Calculated properties

compound; symmetry; case; functional; computed energy band gap [eV]; experiment
potassium tantalum niobium oxide K3TaNb2O9; Amm2, orthorhombic; -; AM05; 2.02; -
ThPd; Pnma; (001) surface, 8.7 Å film; DFT (r2SCAN); 0.00; -
CGe4Sn; P3m1, trigonal; (11-20) surface, 5.8 Å slab; PW91; 0.00; -
lithium scandium telluride LiScTe4; P21/c, monoclinic; (001) surface, 10.4 Å slab; DFT (PBEsol); 0.49; -
Cs4Pb4BrCl11; Pm; -; r2SCAN0; 5.08; -
Au; -; (111) surface slab, about 12 Å thick, with silver in place of the outermost gold; DFT (PBE); 0.00; -
indium lead telluride InPbTe2; R-3m, rhombohedral; (11-20) surface, 6.8 Å slab; DFT (PBE); 0.00; -
Ta2Si; -; (101) film, about 10 Å thick, with Ni for the outermost Si; DFT (r2SCAN); 0.00; -
AsCd2PSe6; R3, rhombohedral; 2D sheet, 4L; HSE06@PBE; 1.71; -
B2 BrRb; -; (110) surface, 17.3 Å slab; PBE0@PBE; 5.63; bulk BrRb (rocksalt, Fm-3m): band gap = 7.4 eV
Si3GeC2; Cc; (010) surface, 10.1 Å film; rSCAN; 0.16; -
titanium oxide TiO2; P42/nmc, tetragonal; -; hybrid DFT (HSE06); 3.90; TiO2 (phase not stated): band gap = 3.0 eV (298 K)